Computed values

r2SCAN+U run on YCoF₆ [C2] finished: bulk over shear modulus = 2.55, longitudinal sound speed = 4.21 km/s, transverse sound speed = 2.14 km/s, mean sound speed = 2.39 km/s, Debye temperature = 297 K, minimum lattice thermal conductivity = 0.82 W/(m K)
r²SCAN run on InTaO4 [Cmmm] finished: bulk modulus = 199 GPa; vs lab value: InTaO4 (wolframite, P2/c): bulk modulus 179 GPa
r²SCAN run on Mg3Ag3Zn2Ga [P-62m] finished: bulk modulus = 73 GPa
r2SCAN+U run on SrCaMn₂O₆ [Pmc2₁] finished: quadrupole coupling size (Ca) = 1.68 MHz, highest NQR line (Ca) = 0.336 MHz, field gradient Vzz (Mn) = 0.106 ×10²¹ V/m², field gradient's asymmetry (Mn) = 0.31, quadrupole coupling size (Mn) = 0.846 MHz, highest NQR line (Mn) = 0.249 MHz
r2SCAN+U shifted to the HSE06 gap run on V(PO4)F [P-1] finished: calculated onset above band gap = 0.15 eV, onset of direct absorption at 10 per μm = 3.89 eV, direct absorption at 589 nm = 0.00 per μm, efficiency of an ideal solar cell 0.5 μm thick by direct absorption = 9.7 %
r2SCAN+rVV10 run on NdSbTe [P4/nmm] finished: colour CIELAB (L*) = 62, colour CIELAB (a*) = 6, colour CIELAB (b*) = -12, colour CIELAB (C*) = 13
r2SCAN+rVV10 shifted to the HSE06 gap run on Ag2ICl [I-42d] finished: calculated onset above band gap = 0.03 eV, onset of direct absorption at 10 per μm = 4.19 eV, direct absorption at 589 nm = 0.00 per μm, efficiency of an ideal solar cell 0.5 μm thick by direct absorption = 11.1 %
r2SCAN+rVV10 run on Na3Er2TmTe6 [C2/m] finished: energy of formation = -1.55 eV/atom